Simulation summary

Compound; Symmetry; System; Functional; Remark; Result; expt.
(0 0 1)-oriented beta-NaBH4 surface; P4_2/nmc; 11.6 Å thick film; WC; doubtful: it includes the strain energy of another functional's geometry; surface formation energy 0.15 J/m²; -
Nb6CuAsP; P-6; -; HSE; -; average volume per atom 16.3 Å³ per atom; -
roquesite (InCuS2); -; substitutional Se on the In site, 1/8 substitution; HSE; doubtful: a hybrid seldom loses a moment, so this one has probably kept a false state from its start; "theoretical largest gap near EF 1.088 eV; theoretical HOMO-LUMO gap 0.000 eV; net μ_spin per cell 0.001 Bohr magnetons; highest spin magnetic moment among all atomic sites 0.001 Bohr magnetons"; undoped InCuS2 (chalcopyrite, I-42d): band gap = 1.5 eV
Pd8AuIn2; Immm; -; HISS; -; average DOS within approximately ±0.4 eV of the Fermi level 0.259 states/eV per atom; -
Na2Li2HfO4; C2/m; -; GGA-PBEsol; -; "Voigt–Reuss–Hill shear modulus 45.34 GPa; Young's modulus E in the Hill approximation 112.9 GPa; Voigt-Reuss-Hill Poisson ratio ν_VRH 0.245; longitudinal wave velocity of the polycrystalline aggregate 5.343 km s⁻¹; polycrystalline transverse sound velocity 3.106 km s⁻¹"; -
UPt2Sn; P63/mmc; (11-20) surface, 8.3 Å film; GGA-PBEsol; -; surface formation energy 1.41 J/m²; -
(11-20)-oriented hexagonal tantalum chromium aluminum carbide TaCrAlC surface; P-6m2; 4.5 Å thick film; r²SCAN; doubtful: the cell's symmetry or starting geometry may have kept it from a lower structure; surface formation energy 2.70 J/m²; -
(1 0 0)-oriented tetragonal lanthanum iridium platinum silicide LaIrPtSi2 surface; P4/nmm; 8.4 Å thick film; vdW-DF-cx; -; average DOS within approximately ±0.2 eV of the Fermi level 0.597 states/eV per atom; -
montroydite (HgO); Pnma; Ge substituting for Hg, 1 in 16; RS-DDH; -; "theoretical largest gap near EF 1.582 eV; theoretical HOMO-LUMO gap 1.582 eV"; undoped HgO (Pnma): band gap = 2.21 eV (300 K)
(0 1 0)-oriented orthorhombic gold tin indium selenide AuSnInSe3 surface; Cmcm; 13.9 Å thick film; r2SCAN+D3(BJ)-ATM; -; theoretical direct band gap 1.267 eV; -
tetragonal Co2ZnAl3 intermetallic; P4/mmm; (1 0 1) surface, 8.2 Å thick film; GGA-PBEsol; -; theoretical band gap Eg 0.00 eV; -
hexagonal HfCuZn intermetallic; P-62m; (10-10) surface, 11.7 Å thick film; HSE; doubtful: it includes the strain energy of another functional's geometry; surface formation energy 2.25 J/m²; -
K2IrBr6; Fm-3m; neutral K interstitial, 36-atom cell, from the pure elements; r2SCAN+SOC; doubtful: it includes the strain energy of another functional's geometry; ΔEf -2.86 eV; -
orthorhombic GeO; Imm2; 2D sheet, 1-layer slab; rVV10; -; average electron effective mass 0.66 m_e; -
trigonal Mg6Rh2Pd intermetallic; P-3m1; -; r²SCAN; -; "unit cell dimension a 4.530 Å; length of lattice vector c 8.464 Å; density 5.056 g/cc; average nearest-neighbor distance ⟨dNN⟩ 2.658 Å; minimum distance between any two atoms 2.541 Å"; -
Ni7Ag2; P-31m; neutral Ni-on-Ag antisite, 27-atom cell; GGA-PBEsol; -; "mean outward relaxation of the nearest neighbours around the defect -0.048 Å; largest displacement of a host atom 0.053 Å"; -
tetragonal Ac3O4I; P4/mmm; -; HSE; -; "theoretical largest gap near EF 3.976 eV; theoretical HOMO-LUMO gap 3.976 eV"; -
TaNbV2N4; P-6m2; O substituting for N (next to 3 Ta and 3 V), 1 in 16; GGA-PBEsol; -; energy of substitution -0.94 eV; -
tetragonal MgTi2Pd9 intermetallic; P4/mmm; neutral Pd-on-Mg antisite defect, periodic cell with 48 atoms; HSE; -; average DOS within approximately ±0.4 eV of the Fermi level 0.396 states/eV per atom; -
AgAl intermetallic; -; thin film exposing the (100) face, around 9 Å thick, {110} surface in the parent cubic setting, substitutional Sn on the outermost Al sites; vdW-DF2; -; work function φ 4.53 eV; -
(1 0 1)-oriented tetragonal niobium telluride Nb5Te4 surface; I4/m; 13.7 Å thick film; SOGGA; doubtful: it includes the strain energy of another functional's geometry; surface formation energy 1.39 J/m²; -
monoclinic ordered Sn1.5Si1.5N4; C2; -; r2SCAN+rVV10; -; "theoretical largest gap near EF 1.704 eV; theoretical HOMO-LUMO gap 1.704 eV"; -
monoclinic Si8Ge3C3Sn2; Pm; -; optB88-vdW; -; average DOS within approximately ±0.4 eV of the Fermi level 0.122 states/eV per atom; -
monoclinic hafnium tantalum niobium carbide Hf3Ta4NbC8; P2/m; neutral Ta vacancy (site 1 of 3), 32-atom cell, chemical potentials of the pure elements; GGA-PBEsol; -; ΔEf 6.28 eV; -